At the PET-OMAD-S (machine-learned potential) level, InAl3AsSb3(010) surface [Cm] (4.3 Å thick film) shows a γ_surf of 0.5 J m⁻².
At the r²SCAN level, ScAl3Te6 [R3] shows a crystal density of 5.261 g/cc, a mean nearest-neighbour distance of 2.810 Å, a lattice parameter a of 7.052 Å, a unit-cell parameter c of 19.61 Å, an avg. distance from Sc to its 6 NNs of 2.932 Å and an avg. distance from Al to its 6 NNs of 2.817 Å.
According to HSEsol, RbFeS2O8 [P-3] (remark: not the ground state) has a calculated maximum gap around the Fermi energy of 3.658 eV, a calculated gap between the highest occupied and lowest unoccupied levels of 3.658 eV and a maximum site-projected spin moment of 4.235 Bohr magnetons.
According to PET-OMat-S (machine-learned potential), MgNi2H3 [Cmce] has a bulk modulus B of 110 GPa.
According to r²SCAN, Bi2SnO5 [Cmc21] has a median optical excitation energy of 6.886 eV.
According to BEEF-vdW, CaScCu2Ge2 [P-3m1] has a D(E) averaged from about 0.4 eV below to about 0.4 eV above EF of 0.374 states/eV per atom.
According to PBEsol+D3(BJ), Ag4Hg2SeSI4 [Cm] (remark: doubtful: it includes the strain energy of another functional's geometry) has a ΔEf of -0.3 eV/atom.
At the mBEEF level, MgNi2Al(110) surface [P4/mmm] (6.1 Å thick film) shows a D(E) averaged from about 0.2 eV below to about 0.2 eV above EF of 0.589 states/eV per atom.
At the LDA level, a sheet of HfZrSe2Te2 [Pm] (number of layers: 2) (remark: doubtful) shows an electron work function of 5.2 eV.
As measured, AlAs (F-43m) has a formation enthalpy of -116.3 kJ/mol (zincblende, 300 K). According to PBEsol, cubic aluminium arsenide has a ΔEf of -0.4 eV/atom.
At the r²SCAN level, the (010) surface of MgLa2IrO6 [P21/c] (8.4 Å film) shows a total magnetic moment per atom of 0.1 Bohr magnetons per atom.
According to r²SCAN, a (10-11) film of SiO2 (silicon(IV) oxide) (with a thickness of about 14 Å) has a VBM depth below vacuum of 7.1 eV.